First-principles data

According to r2SCAN+U, CuMoO4 (copper molybdate) (P2/c) has an average Bader volume of Cu of 8.9 Å³, an average Bader volume of Mo of 8.7 Å³ and an average Bader volume of O of 11.9 Å³.